| Formula | Symmetry | Theory | Hole mass (in the ab plane) [m_e] | Hole mass (along c) [m_e] |
|---|---|---|---|---|
| SrSO4 | I41/a | r2SCAN meta-GGA | 4.2 | 4.7 |